Computed values

* FePtF6 [R-3, rhombohedral], constrained to the CuPtF6 lattice: DFT-r2SCAN avg. NN distance at the Fe site (6 neighbors) 1.948 Å
* Zr2Co2FeNi [C2/m]: DFT-r2SCAN avg. NN distance at the Fe site (6 neighbors) 2.444 Å
* FeLa2TiO6 [P21/c, monoclinic]: DFT-HSE06 avg. NN distance at the Fe site (6 neighbors) 2.129 Å